According to HSE06, a (010)-oriented surface of CdPb2SSe2 (Imm2, No. 44) (d_slab = 8.9 Å) has an IP of 4.71 eV. At the r2SCAN level, a (010)-oriented surface of Sn2SrTe3 (C2/m, No. 12) (d_slab = 20.5 Å) shows an IP of 5.04 eV. At the HSE06 level, a (001)-oriented surface of TlCl (Fm-3m, No. 225) (d_slab = 12.7 Å) shows an IP of 6.09 eV. At the r²SCAN+D3(BJ) level, the (10-10) surface of BaZrO3 (R-3c) (6.8 Å film) shows an IP of 5.73 eV. At the LDA level, a sheet of beta-InSe (2-layer stack) shows an IP of 5.81 eV. At the HLE16 level, a (010)-oriented surface of Al2AsSb (Pmc21, No. 26) (d_slab = 7.2 Å) shows an IP of 5.98 eV. At the LDA level, a (11-20)-oriented surface of delafossite CuScO2 (R-3m, No. 166) (d_slab = 8.0 Å) shows an IP of 4.59 eV. According to HSE12s, a (100)-oriented surface of HgBeS2 (Pna21, No. 33) (d_slab = 6.4 Å) has an IP of 6.80 eV. At the HSE06 level, the (010) surface of CaYCuTe3 (P21/m) (4.2 Å film) shows an IP of 5.50 eV. At the r²SCAN+rVV10+SOC level, a sheet of TiBr2 (C2/m, No. 12) (2-layer stack) shows an IP of 4.52 eV. According to HSE06, a (110)-oriented surface of CdSbO2Cl (P21/m, No. 11) (d_slab = 6.6 Å) has an IP of 7.06 eV. At the r²SCAN+D3(BJ)-ATM level, a sheet of ZrS2Br2 (P-1, No. 2) (1-layer) shows an IP of 6.43 eV.